Calculated properties

HSE run on ZnTiZr4 [P4/mmm] (remark: without LO-TO splitting) finished: ω_max(Γ) = 194 cm⁻¹
GGA-PBEsol run on GaNiSrGe2 [I4mm] (remark: without LO-TO splitting) finished: ω_max(Γ) = 245 cm⁻¹